* Fe<sub>5</sub>K<sub>2</sub>Sn<sub>3</sub> (space group #139): DFT (PBE) average volume per atom 22.3 Å³/atom